Computed values

Ni4CaSi6 (#121) was studied in r²SCAN, where its E_form equals -0.36 eV/atom.
Sn6Mg5Ca (#71) was studied in r²SCAN, where its electric field gradient V_zz at Ca equals 0.24 ×10²¹ V/m², its asymmetry parameter of the electric field gradient at Ca equals 0.85, its absolute value of eQV_zz/h at the calcium nucleus equals 0.236 MHz and its position of the highest-frequency peak in the calcium NQR spectrum equals 0.047 MHz.